DFT results

Q: What does r²SCAN give for orthorhombic SrBeSi5 (space group Cmc21)?
A: The magnetic moment per atom is 0.00 μB/atom.

Q: What does r²SCAN give for orthorhombic LiY2O3 (space group Cmmm)?
A: The magnetic moment per atom is 0.00 μB/atom.

Task: estimate the r2SCAN+U result for monoclinic CoThCl6 (space group C2/c) (remark: the magnetic order is undecided).
Answer: magnetic moment per atom 0.38 μB/atom

Q: What does r²SCAN give for tetragonal YMo (space group P4/nmm)?
A: The magnetic moment per atom is 0.00 μB/atom.

Q: What does r²SCAN give for hexagonal TaNiB (space group P-62m)?
A: The magnetic moment per atom is 0.00 μB/atom.

Task: estimate the r²SCAN result for hexagonal LuVSi (space group P-62m).
Answer: magnetic moment per atom 0.00 μB/atom

Q: What does r²SCAN give for orthorhombic InTa3N6 (space group Cmcm)?
A: The magnetic moment per atom is 0.00 μB/atom.

Q: What does r²SCAN give for orthorhombic Sr2Mg3S5 (space group Cmcm)?
A: The magnetic moment per atom is 0.00 μB/atom.